DFT results

ScZnGa$_2$ (R$\bar{3}$m, No. 166)
functional: MS2
electronic density of states near the Fermi level (within about 0.2 eV): 0.344 states/eV per atom
average v$_F$: 6.058 10⁵ m/s

TiPdAl (P63/mmc), +1% biaxial strain in the (0001) plane
functional: r2SCAN
electronic density of states near the Fermi level (within about 0.2 eV): 0.678 states/eV per atom
strain-induced change in total energy: 2.255 meV/atom
mean in-plane stress (negative in compression): 2.596 GPa

TiNb$_5$ (Cmmm, No. 65), under 10 GPa pressure
functional: r2SCAN
minimum optical phonon frequency ω$_{min}$ at the Γ point (imaginary modes negative): 104.5 cm^-1

La$_2$ZnAl$_3$ (R$\bar{3}$m, No. 166)
functional: LDA
elastic constant C$_{33}$: 130.0 GPa
elastic constant C$_{44}$: 42.30 GPa
Poisson's ratio (Hill): 0.243
aggregate compressional wave velocity V$_P$: 4.859 km/s
transverse acoustic velocity v$_T$ in polycrystalline form: 2.829 km/s
Debye temperature Θ$_D$ from the average sound velocity: 339.5 K

CoSnSi (F$\bar{4}$3m, No. 216)
functional: LDA
calculated band gap: 0.00 eV

MgSn$_2$S$_3$ (P$\bar{3}$m1, No. 164)
functional: PBEsol
elastic constant C$_{33}$: 100.7 GPa
elastic constant C$_{44}$: 45.72 GPa
Poisson's ratio (Hill): 0.291
aggregate compressional wave velocity V$_P$: 4.900 km/s
transverse acoustic velocity v$_T$ in polycrystalline form: 2.660 km/s
Debye temperature Θ$_D$ from the average sound velocity: 316.1 K

MoSi2-type Au$_2$Al, under biaxial strain of +3% in the (110) plane, other dimensions fixed
functional: PET-OMAD-S (machine-learned potential)
remark: without LO-TO splitting
highest optical phonon frequency at Γ: 189 cm^-1

Mg2CdZn3O6 (P3m1)
functional: MACE-MPA-0 (machine-learned potential)
VRH shear modulus G: 64.75 GPa
VRH-averaged elastic modulus E: 170.8 GPa
elastic constant C$_{11}$: 255.2 GPa
elastic constant C$_{12}$: 111.9 GPa
elastic constant C$_{13}$: 100.5 GPa
elastic constant C$_{33}$: 280.5 GPa

AuCuSb$_2$Se$_4$ (I$\bar{4}$, No. 82)
functional: CAM-B3LYP
calculated band gap: 3.00 eV

Cd$_4$Zn$_3$S$_6$Se (R3m, No. 160), -0.5% isotropic strain within the (0001) plane
functional: r2SCAN
volume: 23.1 Å³/atom

Au$_3$Sn (P6$_3$/mmc, No. 194)
functional: WC
electronic density of states near the Fermi level (within about 0.2 eV): 0.276 states/eV per atom

MgSe (R3m), +3% uniaxial strain along [1-100]
functional: revTPSS
strain-induced change in total energy: 3.264 meV/atom
uniaxial stress (+ tensile, − compressive): 1.350 GPa

ZnCu$_6$Si (P$\bar{6}$m2, No. 187)
functional: PET-MAD-S 1.6 (machine-learned potential)
VRH shear modulus G: 61.85 GPa
VRH-averaged elastic modulus E: 161.3 GPa
elastic constant C$_{11}$: 222.1 GPa
elastic constant C$_{12}$: 108.2 GPa
elastic constant C$_{13}$: 79.63 GPa
elastic constant C$_{33}$: 255.6 GPa

AgAuNi$_{10}$ (C2/m, No. 12)
functional: PBEsol
volume: 11.5 Å³/atom

Hf$_3$VC$_4$ (Pm$\bar{3}$m, No. 221)
functional: PBEsol+DMFT
largest local d moment surviving at long times in the paramagnet: 0.188 μB
largest instantaneous d-shell moment m$_{inst}$: 1.758 μB
quasiparticle mass enhancement: 1.111

MgZnIn$_4$O$_8$ (F$\bar{4}$3m, No. 216), uniaxially strained by -0.75% along [111]
functional: r²SCANh+SOC
calculated band gap: 3.05 eV

YTeF (P6$_3$mc, No. 186), constrained to the YSeF lattice
functional: PBEsol
calculated smallest valence-to-conduction band gap at the same k-point: 1.532 eV

Sr$_2$ScO$_3$H (I4mm, No. 107)
functional: r2SCAN
CBM effective mass: 2.21 m₀

Ba2Sc2P2C (I4/mmm)
functional: HSE06
electronic density of states near the Fermi level (within about 0.2 eV): 0.075 states/eV per atom

BaZrF6 (Fm-3m)
functional: PBEsol
remark: doubtful: two programs disagree under PBEsol
CBM effective mass: 2.69 m₀

Be3ZnSe4 (P-43m), +1.5% biaxial strain in the (110) plane
functional: PET-MAD-S 1.6 (machine-learned potential)
volume: 18.9 Å³/atom

Rb$_2$Ga$_2$Br$_5$Cl (P1, No. 1)
functional: PBEsol
volume: 35.4 Å³/atom

LuYRu$_2$Si$_2$ (P4mm, No. 99)
functional: BEEF-vdW
electronic density of states near the Fermi level (within about 0.2 eV): 0.619 states/eV per atom

A15 Cr$_3$Si
functional: optB86b-vdW
electronic density of states near the Fermi level (within about 0.2 eV): 0.702 states/eV per atom

Fe$_2$Ni$_3$Pd (P4/mmm, No. 123)
functional: LDA
magnetic moment per atom: 1.20 μ_B/atom

In$_2$AlGa$_3$N$_6$ (P1, No. 1)
functional: SOGGA11
volume: 12.5 Å³/atom

Cs$_2$Ag$_2$SiC$_3$ (Pmm2, No. 25)
functional: PBEsol
remark: doubtful: the cell and its end members may not have kept one structure
enthalpy of mixing ΔH$_{mix}$ from the P42/mmc end members CsAgC$_2$ and CsAgSi$_2$: 134.5 meV/atom

CaSnSe$_2$ (P4/mmm, No. 123)
functional: PBEsol
incompressibility: 54 GPa

Zr2Ta2SiGe (Imma), +1% biaxial strain in the (001) plane
functional: PBEsol
minimum optical phonon frequency ω$_{min}$ at the Γ point (imaginary modes negative): 60.88 cm^-1

Nb$_{10}$MnRe (I4/mmm, No. 139)
functional: HSE03
electronic density of states near the Fermi level (within about 0.4 eV): 0.825 states/eV per atom

PdCuZn2 (P4/mmm)
functional: r2SCAN
volume: 13.2 Å³/atom

TaNbTe2 (P-62m)
functional: r2SCAN
D$_{calc}$: 10.20 g/cm³
average nearest-neighbor distance: 2.808 Å
lattice parameter a: 6.363 Å
length of lattice vector c: 7.368 Å
average distance from Nb to its 6 nearest neighbors: 2.810 Å
average distance from Ta to its 6 nearest neighbors: 2.808 Å